Relaxed structures from a DFT study of interstitial Be at the In core of the 30° Shockley partial in InP (F-43m)

They can include metastable forms and reference structures, such as a clean host or a free molecule. Learned potentials proposed many of the starting structures, and made any amorphous part.

The defect in the dipole's cell (BeIn288P288, charge +2), relaxed in r2SCAN:
577
Lattice="22.3452 -20.4671 0.9988 21.172 20.4671 -0.9253 0 0 16.707" pbc="T T T"
P 13.011 9.789 -0.403
In 27.547 7.232 -0.259
P 27.514 9.782 -0.257
In 15.442 10.627 -0.275
In 29.909 10.65 -0.342
P 17.896 6.389 -0.231
P 25.143 6.382 -0.202
In 20.313 7.229 -0.198
P 20.287 9.783 -0.209
In 22.7 10.63 -0.205
P 15.474 13.19 -0.247
P 22.703 13.184 -0.163
In 17.901 14.04 -0.172
In 25.107 14.039 -0.198
P 17.974 16.598 -0.078
P 25.132 16.593 -0.113
In 20.399 17.469 -0.056
In 15.857 0.444 0.03
P 13.522 -0.478 0.139
In 13.547 -3.033 0.293
P 30.528 -7.193 0.404
P 33.006 -3.747 0.351
In 11.177 -6.564 0.485
In 32.969 -6.336 0.493
P 11.226 -4.049 0.495
P 8.738 -7.278 0.621
In 6.348 -3.003 0.739
In 35.458 -2.932 0.847
P 6.395 -0.44 0.873
In 4.062 0.471 0.995
P 42.964 -0.44 1.101
In 40.574 0.427 1.165
P 4.409 3.006 1.247
P 35.575 -0.395 1.266
In 6.86 3.834 1.307
P 6.923 6.394 1.423
In 35.916 3.876 1.512
P 9.977 -0.635 1.632
P 35.96 6.426 1.557
In 9.36 7.205 1.619
P 11.892 2.924 1.717
P 33.498 3.091 1.68
In 31.15 7.301 1.7
P 31.131 9.841 1.73
In 11.804 10.663 1.669
In 14.302 3.827 1.841
P 14.246 6.384 1.763
P 28.763 6.402 1.828
In 16.671 7.228 1.848
P 16.658 9.786 1.824
In 26.311 10.633 1.838
P 19.181 2.977 1.947
P 26.423 2.989 1.941
In 28.812 3.854 1.871
P 21.524 6.38 1.899
In 23.933 7.228 1.888
P 23.906 9.78 1.882
In 19.078 10.632 1.879
P 19.097 13.19 1.92
P 26.306 13.186 1.876
In 21.512 14.044 1.936
In 26.535 0.452 1.993
In 21.587 3.829 1.957
P 21.571 16.602 2.03
In 23.982 17.47 2.001
P 31.061 -0.537 2.063
P 24.167 -0.44 2.096
In 12.245 0.412 2.142
In 19.34 0.43 2.127
P 16.945 -0.426 2.182
P 19.533 -17.481 2.297
In 21.942 -16.616 2.251
P 22.009 -14.057 2.336
In 24.425 -13.208 2.343
In 21.986 -6.399 2.339
P 21.919 -3.841 2.261
In 17.097 -2.979 2.298
In 24.318 -2.987 2.252
In 17.196 -13.199 2.396
P 17.197 -10.644 2.426
P 24.449 -10.643 2.374
In 19.605 -9.799 2.376
In 26.87 -9.807 2.42
P 19.578 -7.241 2.359
P 26.849 -7.225 2.39
In 14.751 -6.402 2.448
P 14.706 -3.846 2.409
P 29.228 -3.712 2.373
In 31.805 -3.031 2.439
In 33.5 0.644 2.419
In 29.276 -6.444 2.488
In 9.963 -3.1 2.478
P 31.73 -10.678 2.565
In 12.377 -9.813 2.566
P 12.356 -7.265 2.61
P 34.175 -7.222 2.609
In 7.534 -6.431 2.717
Be 29.274 -1.544 2.688
In 36.616 -6.407 2.831
P 7.56 -3.881 2.777
In 7.826 0.431 2.804
P 36.674 -3.845 2.922
In 39.125 -3.009 3.017
P 2.976 -0.437 3.102
P 39.36 -0.457 3.23
In 0.589 0.437 3.162
In 36.978 0.385 3.324
P 8.136 2.932 3.378
P 37.096 2.962 3.564
In 10.592 3.726 3.745
P 10.585 6.313 3.728
In 34.784 7.28 3.663
In 32.41 4.016 3.794
P 32.35 6.532 3.793
In 13.003 7.21 3.834
P 13.01 9.785 3.776
In 29.926 10.665 3.832
P 17.888 6.375 3.949
In 27.551 7.25 3.917
P 27.524 9.8 3.919
In 15.438 10.633 3.903
P 15.463 13.198 3.933
P 15.525 2.972 3.967
P 30.034 3.051 3.974
In 17.949 3.82 4.021
In 25.204 3.831 4.025
P 25.153 6.38 3.974
In 20.305 7.225 3.982
P 20.288 9.781 3.968
In 22.702 10.634 3.973
P 22.718 13.193 4.013
In 17.891 14.041 4.011
In 25.126 14.054 3.979
P 27.834 -0.541 4.067
P 22.811 2.974 4.053
P 17.951 16.599 4.115
P 25.193 16.615 4.061
In 20.374 17.465 4.126
P 20.58 -0.438 4.2
In 15.658 0.427 4.234
In 22.962 0.43 4.174
P 23.132 -17.472 4.337
In 25.553 -16.612 4.342
In 20.709 -2.989 4.345
In 30.19 0.553 4.292
In 18.323 -16.626 4.392
P 25.629 -14.053 4.436
In 20.795 -13.213 4.43
P 23.191 -7.255 4.439
P 25.498 -3.877 4.381
P 18.314 -3.841 4.379
P 13.221 -0.433 4.368
P 18.386 -14.066 4.472
In 28.054 -13.212 4.503
P 20.806 -10.653 4.464
P 28.091 -10.643 4.521
In 16.004 -9.796 4.526
In 23.219 -9.815 4.461
P 15.974 -7.246 4.519
In 18.374 -6.395 4.45
In 25.604 -6.441 4.483
In 13.473 -2.984 4.475
P 13.603 -10.649 4.621
In 30.519 -9.806 4.632
P 30.542 -7.209 4.59
P 33.03 -3.752 4.604
In 27.898 -3.144 4.572
In 11.114 -6.355 4.671
In 32.983 -6.346 4.681
P 11.057 -3.765 4.689
P 8.733 -7.252 4.797
In 6.436 -2.996 4.907
In 35.508 -2.972 5.031
P 6.739 -0.437 4.997
In 4.295 0.429 5.137
In 33.604 0.648 5.231
P 42.878 -0.442 5.288
In 40.49 0.432 5.367
P 4.446 2.984 5.413
P 35.85 -0.465 5.472
In 6.884 3.816 5.464
P 6.933 6.381 5.586
In 35.969 3.9 5.676
P 35.978 6.445 5.739
In 9.364 7.203 5.786
In 11.802 10.66 5.847
P 11.84 2.889 5.924
P 33.569 3.113 5.855
P 14.23 6.361 5.945
In 31.144 7.308 5.904
P 31.129 9.846 5.912
In 14.271 3.796 6.03
P 28.754 6.413 6.005
In 16.657 7.216 6.024
P 16.652 9.777 5.998
In 26.309 10.627 6.016
P 26.437 2.937 6.093
P 19.189 2.976 6.12
In 21.594 3.826 6.136
In 28.807 3.871 6.062
P 21.527 6.377 6.073
In 23.936 7.223 6.062
P 23.904 9.776 6.058
In 19.074 10.626 6.054
P 19.099 13.185 6.093
P 26.299 13.178 6.059
In 21.514 14.045 6.107
P 21.578 16.603 6.194
In 23.987 17.48 6.158
P 24.167 -0.462 6.265
P 16.968 -0.436 6.278
P 31.499 -0.389 6.272
In 19.358 0.428 6.262
In 26.548 0.393 6.274
In 21.923 -16.617 6.429
P 19.51 -17.479 6.473
P 21.998 -14.059 6.513
In 24.412 -13.207 6.522
P 19.574 -7.24 6.545
In 21.982 -6.404 6.529
P 14.707 -3.855 6.534
P 21.907 -3.847 6.452
In 17.096 -2.987 6.454
In 24.308 -3.011 6.479
In 17.21 -13.188 6.575
P 17.201 -10.636 6.612
P 24.441 -10.647 6.552
In 19.608 -9.796 6.559
In 26.863 -9.816 6.606
P 26.86 -7.249 6.574
In 14.756 -6.409 6.606
P 29.28 -3.856 6.593
In 31.698 -2.93 6.611
In 12.101 0.405 6.564
P 31.73 -10.683 6.739
In 12.377 -9.819 6.703
P 12.359 -7.273 6.698
In 29.287 -6.427 6.676
P 34.173 -7.229 6.797
In 7.527 -6.447 6.906
In 9.926 -3.099 6.918
In 36.61 -6.408 7.023
P 7.528 -3.901 6.999
P 36.663 -3.848 7.141
In 39.105 -2.995 7.213
P 3.005 -0.425 7.189
In 7.681 0.448 7.231
In 0.609 0.436 7.276
P 39.312 -0.442 7.459
In 36.931 0.463 7.608
P 8.09 2.968 7.581
P 9.932 -0.626 7.742
P 37.102 3.013 7.762
In 34.768 7.288 7.841
In 10.559 3.745 7.942
P 10.574 6.326 7.908
In 32.372 3.914 7.959
P 32.357 6.461 7.96
In 12.997 7.213 8.012
P 13.009 9.787 7.955
In 29.909 10.648 8.013
P 15.554 2.977 8.139
P 30.003 3.012 8.139
P 17.895 6.389 8.123
P 25.15 6.356 8.143
In 27.544 7.233 8.106
P 20.286 9.783 8.145
P 27.512 9.782 8.098
In 15.439 10.628 8.08
In 22.699 10.63 8.149
P 15.472 13.19 8.111
P 22.816 2.962 8.227
In 17.964 3.838 8.191
In 25.222 3.801 8.197
In 20.312 7.229 8.157
P 22.702 13.185 8.191
In 17.899 14.04 8.184
In 25.106 14.039 8.156
P 25.132 16.593 8.241
P 27.805 -0.457 8.324
In 30.18 0.477 8.282
P 17.973 16.598 8.282
In 20.397 17.47 8.3
P 20.547 -0.434 8.379
In 15.856 0.444 8.384
In 22.949 0.414 8.357
P 23.137 -17.475 8.501
In 25.56 -16.618 8.501
In 20.689 -2.986 8.528
P 13.521 -0.477 8.492
In 18.337 -16.615 8.582
P 25.63 -14.06 8.602
In 20.801 -13.207 8.611
P 20.816 -10.649 8.642
In 23.227 -9.806 8.64
P 23.209 -7.246 8.617
In 18.358 -6.39 8.631
P 18.288 -3.833 8.56
P 25.572 -3.85 8.559
In 13.546 -3.032 8.647
In 27.985 -3.001 8.63
P 18.393 -14.057 8.654
In 28.059 -13.232 8.671
P 28.091 -10.663 8.697
In 15.985 -9.792 8.705
P 15.952 -7.237 8.701
In 25.623 -6.41 8.651
P 32.985 -3.75 8.747
P 13.575 -10.626 8.8
In 30.519 -9.823 8.817
P 30.538 -7.246 8.77
In 11.177 -6.565 8.839
P 11.226 -4.05 8.848
In 32.957 -6.336 8.854
P 8.737 -7.28 8.974
In 6.348 -3.003 9.093
In 35.434 -2.924 9.211
P 6.394 -0.44 9.227
In 4.059 0.469 9.349
P 42.964 -0.439 9.454
In 40.573 0.426 9.521
P 35.623 -0.392 9.63
P 4.407 3.004 9.601
In 6.859 3.831 9.661
P 6.922 6.388 9.778
In 35.933 3.894 9.874
P 35.971 6.441 9.912
P 9.976 -0.635 9.986
P 33.526 3.127 10.043
In 9.36 7.198 9.975
In 11.798 10.666 10.024
P 11.891 2.926 10.072
P 14.245 6.384 10.118
In 31.149 7.295 10.056
P 31.132 9.836 10.083
In 14.301 3.826 10.195
P 21.527 6.374 10.248
P 28.764 6.394 10.183
In 16.669 7.228 10.202
In 23.938 7.218 10.232
P 16.656 9.786 10.178
P 23.907 9.773 10.23
In 19.077 10.632 10.233
In 26.31 10.633 10.194
P 26.306 13.186 10.23
P 19.185 2.975 10.297
P 26.432 2.967 10.294
In 21.595 3.822 10.307
In 28.824 3.842 10.251
P 19.096 13.189 10.275
In 21.511 14.044 10.29
P 31.274 -0.458 10.369
P 24.177 -0.446 10.447
In 26.568 0.419 10.402
P 21.571 16.602 10.384
In 23.981 17.47 10.356
P 16.949 -0.426 10.532
In 12.244 0.413 10.496
In 19.348 0.428 10.473
In 21.939 -16.62 10.605
P 21.922 -3.841 10.616
In 24.328 -2.996 10.625
P 19.531 -17.482 10.652
P 22.005 -14.062 10.69
In 24.42 -13.216 10.697
P 24.442 -10.655 10.728
In 19.608 -9.795 10.731
P 26.854 -7.256 10.745
P 19.579 -7.239 10.713
In 21.987 -6.397 10.696
P 29.24 -3.852 10.727
In 17.095 -2.979 10.652
In 33.521 0.666 10.686
In 17.204 -13.19 10.752
P 17.201 -10.637 10.781
In 26.862 -9.819 10.776
In 14.75 -6.402 10.802
In 29.274 -6.413 10.829
P 14.705 -3.845 10.762
In 9.963 -3.1 10.831
In 31.658 -2.96 10.768
P 31.73 -10.691 10.925
In 12.376 -9.814 10.92
P 12.356 -7.266 10.963
P 34.168 -7.222 10.967
In 7.534 -6.432 11.071
P 7.56 -3.882 11.131
In 36.606 -6.402 11.186
In 7.825 0.431 11.158
P 36.665 -3.842 11.278
In 39.115 -3.008 11.374
P 2.974 -0.437 11.457
In 0.586 0.436 11.517
P 39.375 -0.459 11.591
In 36.991 0.379 11.7
P 8.136 2.932 11.733
P 37.101 2.96 11.924
In 34.779 7.276 12.017
In 10.592 3.727 12.101
P 10.584 6.314 12.088
P 32.348 6.521 12.147
P 13.008 9.786 12.131
In 32.386 3.999 12.156
In 13.002 7.211 12.189
In 29.927 10.663 12.184
P 15.527 2.971 12.319
P 30.041 2.976 12.32
P 17.89 6.374 12.3
P 25.153 6.383 12.322
In 20.309 7.222 12.332
In 27.555 7.249 12.269
P 20.29 9.778 12.32
P 27.526 9.799 12.272
In 15.435 10.634 12.257
In 22.704 10.631 12.322
P 15.46 13.198 12.285
In 25.126 14.054 12.332
P 22.814 2.972 12.404
In 17.952 3.818 12.371
In 25.21 3.832 12.37
P 22.719 13.19 12.365
In 17.888 14.04 12.365
P 25.193 16.615 12.415
P 27.74 -0.451 12.525
In 22.963 0.424 12.52
In 30.127 0.405 12.481
P 17.95 16.598 12.467
In 20.372 17.465 12.481
P 20.578 -0.439 12.55
In 15.661 0.427 12.584
P 23.13 -17.474 12.692
In 18.323 -16.626 12.749
In 25.551 -16.614 12.697
P 25.559 -3.851 12.729
P 18.312 -3.841 12.732
In 20.708 -2.989 12.696
P 13.223 -0.432 12.721
P 18.39 -14.064 12.827
P 25.628 -14.056 12.79
In 20.798 -13.21 12.784
P 20.811 -10.65 12.817
In 23.223 -9.806 12.812
P 23.203 -7.246 12.791
In 18.374 -6.395 12.804
In 25.617 -6.409 12.815
In 13.473 -2.983 12.829
In 27.969 -2.992 12.764
In 28.052 -13.215 12.857
P 28.091 -10.649 12.874
In 16.002 -9.796 12.88
P 15.973 -7.246 12.873
P 30.536 -7.227 12.933
P 32.995 -3.731 12.911
P 13.603 -10.651 12.976
In 30.518 -9.805 12.99
In 11.114 -6.355 13.025
In 32.956 -6.319 13.022
P 11.057 -3.765 13.042
P 8.733 -7.253 13.15
In 6.436 -2.996 13.261
In 35.469 -2.968 13.374
P 6.739 -0.437 13.351
In 4.295 0.429 13.491
In 33.614 0.666 13.483
P 42.881 -0.442 13.648
In 40.493 0.43 13.728
P 35.847 -0.471 13.832
P 4.447 2.985 13.768
In 6.885 3.818 13.819
P 6.934 6.383 13.941
In 35.962 3.904 14.027
P 35.981 6.448 14.093
In 9.363 7.21 14.146
P 33.571 3.112 14.211
In 11.8 10.668 14.198
P 11.841 2.89 14.279
P 14.232 6.36 14.298
In 31.143 7.306 14.252
P 16.653 9.776 14.35
P 31.129 9.845 14.266
In 14.273 3.795 14.383
In 28.807 3.852 14.37
P 21.528 6.377 14.425
P 28.758 6.403 14.353
In 16.66 7.215 14.376
In 23.936 7.226 14.41
P 23.905 9.778 14.409
In 19.076 10.625 14.406
In 26.31 10.627 14.368
P 19.1 13.183 14.444
P 26.3 13.179 14.412
P 19.189 2.976 14.473
P 26.415 2.984 14.465
In 21.596 3.826 14.483
In 21.515 14.042 14.459
P 21.579 16.601 14.546
In 23.988 17.48 14.512
P 16.967 -0.436 14.631
P 24.137 -0.444 14.637
P 31.492 -0.375 14.556
In 19.357 0.427 14.612
In 26.509 0.438 14.565
P 19.512 -17.48 14.83
In 21.924 -16.616 14.784
P 21.914 -3.842 14.8
In 17.096 -2.987 14.807
In 24.314 -2.992 14.784
P 21.999 -14.058 14.868
In 17.212 -13.186 14.927
In 24.413 -13.203 14.874
P 24.443 -10.643 14.903
In 19.61 -9.794 14.911
P 19.578 -7.238 14.897
P 26.862 -7.24 14.914
In 21.986 -6.398 14.873
P 14.707 -3.855 14.888
P 29.266 -3.82 14.87
In 31.682 -2.9 14.924
In 12.103 0.405 14.917
P 17.203 -10.633 14.965
In 26.864 -9.807 14.95
In 14.756 -6.409 14.959
In 29.279 -6.387 14.987
P 31.727 -10.674 15.102
In 12.377 -9.819 15.055
P 12.359 -7.273 15.052
P 34.166 -7.22 15.136
In 7.528 -6.447 15.259
In 9.927 -3.099 15.271
In 36.606 -6.407 15.374
P 7.529 -3.901 15.352
P 36.659 -3.848 15.476
P 3.007 -0.425 15.544
In 39.101 -2.992 15.561
In 0.613 0.438 15.632
In 7.682 0.449 15.584
P 39.305 -0.44 15.82
P 8.092 2.969 15.935
In 36.917 0.459 15.952
P 9.933 -0.626 16.095
P 37.098 3.008 16.114
In 34.768 7.289 16.191
In 10.561 3.746 16.296
In 32.373 3.922 16.292
P 10.577 6.327 16.263
P 32.357 6.466 16.315
In 12.999 7.214 16.364
In 30.162 0.503 16.523
P 15.555 2.977 16.492
P 30 3.032 16.48
In 17.965 3.838 16.544
In 25.204 3.834 16.547
P 27.777 -0.412 16.645
P 22.807 2.972 16.587
P 20.531 -0.433 16.74
In 22.925 0.423 16.708
In 27.936 -2.964 16.847
P 23.14 -17.473 16.856
In 18.334 -16.617 16.937
In 25.563 -16.613 16.854
P 18.289 -3.833 16.912
P 25.551 -3.842 16.896
In 20.69 -2.984 16.873
P 18.392 -14.058 17.007
P 25.634 -14.053 16.955
In 20.801 -13.206 16.965
In 28.062 -13.222 17.024
P 20.817 -10.647 16.995
P 28.092 -10.648 17.048
In 23.229 -9.803 16.99
P 23.211 -7.242 16.967
In 18.359 -6.39 16.982
In 25.623 -6.403 16.979
In 15.986 -9.792 17.058
P 15.953 -7.237 17.054
P 13.575 -10.625 17.153
In 30.514 -9.794 17.17
